Ca2CuO3 [Immm], In_{Cu} center, 1 of 5 replaced / r²SCAN / D(E) averaged from about 0.4 eV below to about 0.4 eV above E_F: 0.160 states/eV per atom
CoTi [Pm-3m] / PBEsol / D(E) averaged from about 0.4 eV below to about 0.4 eV above E_F: 1.133 states/eV per atom / spin polarization near E_F: 11.86 % / largest local spin magnetic moment μ_spin: 0.768 μ_B
4Ha-Se2Ta, Sr_{Ta} center (site 3 of 3), 1 of 16 replaced / rev-vdW-DF2 / D(E) averaged from about 0.4 eV below to about 0.4 eV above E_F: 0.630 states/eV per atom
CoPd3 [P4/mmm], Zn_{Pd} center (next to 12 Pd), 1 of 24 replaced / r²SCAN (remark: doubtful: the cells may be in different spin or electronic states, so their differences needn't come from the stated change) / D(E) averaged from about 0.4 eV below to about 0.4 eV above E_F: 0.853 states/eV per atom / spin polarization near E_F: -53.90 % / total spin magnetic moment of the cell: 23.9 μ_B / largest local spin magnetic moment μ_spin: 2.321 μ_B